Computed values

hydroxylated monoclinic ZrO$_2$($\bar{1}$11) surface (4.5 bridging OH/nm²), F atom (bonded to C; one of 2 alike) of intact adsorbed CHF3, coverage 0.75 per nm²; PBEsol ΔSCF on r²SCAN+rVV10 geometries (remark: its lab check passed, but had no case like this); F 1s core-level binding energy (CLBE, from the surface's pre-adsorption vacuum level, aligned to one measured peak) 693.61 eV
Si(001) with an overlayer of Si$_3$N$_4$, added F atom (bonded to 1 Si at 1.62 Å; 0.2 Å into the Si from the interface) at an N vacancy with added 2 F (charge 0; spin moment 1 μB; at the interface) in a stack; PBEsol ΔSCF on HSE06 geometries (remark: atoms' shifts narrowly missed their lab check; one small model of the interface; the mean of any spin-split line); F 1s BE (vs. Si VBM, calibrated to one measured peak) 685.30 eV
bare NiSi(010), in the setting Pnma, whose b is the shortest axis, F atom (bonded to S; one of 3 alike) of intact adsorbed SF4, coverage 0.89 per nm²; r²SCAN ΔSCF on r²SCAN+rVV10 geometries (remark: its lab check passed, but had no case like this; the thin slab distorts; the surface is metastable, as it has a lower form; at best metastable, as a reacted form is lower); E$_B$(F 1s) (E$_F$ = 0, calibrated to one experimental line) 685.08 eV
ZnO(10$\bar{1}$0) (wurtzite, clean surface), F atom (in F5W; bonded to W; F-W 1.83 Å; one of 3 alike) of the adsorbed product of the step WF6 → WF5* + F*, coverage 0.75 per nm²; r²SCAN ΔSCF on r²SCAN+rVV10 geometries (remark: its lab check passed, but had no case like this; the product may have lower forms; less sure, as electrons probably drifted into a level that the hole pulls down); F 1s core-level binding energy (CLBE, from the surface's pre-adsorption vacuum level, aligned to one measured peak) 690.99 eV